{"formula": "interstitial H in amorphous In-Ga-Zn-O with an In:Ga:Zn atomic ratio of 5:1:6", "case": "structure 3, 162 atoms per cell, E_F = E_C, μ = ½E(H2)", "xc": "HISS", "remark": "a learned potential made the glass; not checked against measurements; includes a lasting rearrangement of the glass", "lowest formation energy over all sites for a hydroxyl next to two trapped electrons at charge -1 [eV]": -0.13}
{"formula": "H in an interstitial position in amorphous In-Ga-Sn-Zn oxide (In:Ga:Sn:Zn = 2:1:1:2)", "case": "structure 1, 145 atoms per cell, E_F = E_C, μ = ½E(H2)", "xc": "DFT-r2SCAN", "remark": "a learned potential made the glass; not checked against measurements; the trap may ionise in a larger cell", "lowest formation energy over all sites for a hydroxyl next to two trapped electrons at charge -1 [eV]": 0.86}
{"formula": "H_i defect in amorphous In-Mg oxide, cation ratio In:Mg = 5:1", "case": "structure 2, 145 atoms per cell, E_F = E_C, μ = ½E(H2)", "xc": "DD-PBE0", "remark": "a learned potential made the glass; not checked against measurements; includes a lasting rearrangement of the glass", "lowest formation energy over all sites for a hydroxyl next to two trapped electrons at charge -1 [eV]": -0.25}